Calculated properties

r2SCAN gives a dilute Zn solute in Sc2Co21B6 (Fm-3m) (remark: it replaces Co; with a chemical potential of 0.0 eV for the replaced atom) a heat of solution from its element of -0.17 eV.

r2SCAN predicts that a neutral Ga vacancy in La2Au4Ga3Al (#115) (site 2g at 0 0.5 0.87, Ga-rich) has a formation energy of 1.6 eV.